Calculated properties

Calculations on HCO on CO-precovered Rh(111) (9.9 CO/nm²) (slab area 1.01 × 10⁻¹⁴ cm² per cell) with rev-vdW-DF2 yield a net QTAIM charge on the adsorbate of -0.25 e, a Δφ on adsorption of -0.20 eV and a maximum harmonic vibrational wavenumber of the adsorbate of 2897 1/cm.
With r²SCAN, we obtain for the +2 charge state of the peroxide created when holes self-trap in amorphous InGaZnO₄ with its density lowered to 5.24 g/cm³ (within a few Å of an O site at EV, initially d(O–Zn) = 1.83, 1.90 Å and d(O–In) = 2.11 Å, EF = EC, vs. defect-free film) (remark: a learned potential made the glass; not checked against measurements, and a related check on crystals missed; one site in one model; the holes would rather be in the valence band) an energy of formation for charge state +2 of 3.86 eV.